DFT results

amorphous gallium-zinc oxide (1:5 Ga:Zn), Zn atom (bonded to 4 O; 3.83 Å from the defect) at an O vacancy (charge +2; the missing O was bonded to 1 Ga and 2 Zn; nearest metals Zn at 2.2 Å, Zn at 2.3 Å, Ga at 2.7 Å, Ga at 3.1 Å and Zn at 3.3 Å) | r2SCAN (remark: not checked against measurements; a learned potential made the glass; includes a lasting rearrangement of the glass; without the cell's charged background, about 0.2 eV higher per unit of positive charge; with the core hole its sign may differ) | initial-state Zn 1s binding-energy shift (relative to its element's mean in the defect-free film) -0.11 eV | initial-state Zn 1s binding-energy shift (relative to the same atom without the defect) -0.08 eV
a-InGaZnO (In:Ga:Zn = 2:1:3), Zn atom (neighbours O at 1.92, 1.93, 2.05 and 2.12 Å; nearest metal Ga at 2.78 Å; 3.74 Å from the defect) at an O vacancy (charge +2; the missing O was bonded to 2 Ga and 2 Zn; nearest metals Ga at 1.9 Å, Zn at 2.4 Å, Ga at 2.4 Å, Zn at 2.5 Å and Zn at 3.6 Å) | r2SCAN (remark: not checked against measurements; a learned potential made the glass; includes a lasting rearrangement of the glass; without the cell's charged background, about 0.2 eV higher per unit of positive charge; with the core hole its sign may differ) | initial-state Zn 1s binding-energy shift (relative to its element's mean in the defect-free film) 0.32 eV | initial-state Zn 1s binding-energy shift (relative to the same atom without the defect) 0.76 eV